Computed values

HSE06 predicts that GeAs2Se4 in R-3m has a theoretical direct band gap of 0.85 eV and a theoretical energy gap including spin-orbit interaction of 0.76 eV.